{"formula": "YLu3Zr2P6", "sg": "Amm2", "xc": "r²SCAN", "density of states within about 0.4 eV of the Fermi level [states/eV per atom]": 0.254, "highest zone-centre vibration of the computed cell [cm⁻¹]": 344.2, "energy of mixing from Y2ZrP3 and Lu2ZrP3 in the I4/mmm structure [meV/atom]": 3.690}
{"formula": "CsRbPdF4", "sg": "Pmmm", "xc": "HSE06", "lattice constant a [Å]": 3.880, "lattice constant b [Å]": 6.344, "lattice constant c [Å]": 6.720, "density [g/cm³]": 4.024, "mean distance to the nearest neighbour [Å]": 2.270}